Computed values

- zinc-blende GaP in F-43m, Os on Ga's site, charge 0, spin 1/2, about C3v symmetry, nucleus: P with 1 Os at 2.27 Å and 3 Ga at 2.37 to 2.40 Å, 2.27 Å from the atom with the most spin, mean of 3 alike: HSE06 (remark: the isotropic part lacks core polarization) ³¹P Fermi contact hyperfine constant -24.5 MHz, ³¹P anisotropic hyperfine coupling constant b (A∥ = a + 2b) 5.00 MHz